First-principles data

PBEsol ΔSCF on r²SCAN geometries gives a complex of an Al atom occupying a Ga lattice site and a Mg atom occupying a Zn lattice site in InGaZnO4 (indium gallium zinc oxide) (P2/m) (Ga and Zn ordered in rows, charge 0, atom: Al with 5 O at 1.80 to 2.08 Å, part of the defect) (remark: such values missed their lab check, which had only other elements) an Al 2p core-level binding energy shift relative to substitutional Al on the Ga site in charge state 0 of -0.01 eV. r²SCAN ΔSCF on HSE06+D3(BJ) geometries gives an Al atom (bonded to 4 O at 1.74 to 1.78 Å; 6.4 Å into the amorphous Al2O3 from the interface) in a stack of a-Al2O3-coated SnO(001) (remark: atoms' shifts narrowly missed their lab check; one small model of the interface; the frozen core made Al's shifts 12% off in test molecules) an Al 2p XPS peak shift towards higher binding energy from the average position inside the amorphous Al2O3 of -0.31 eV.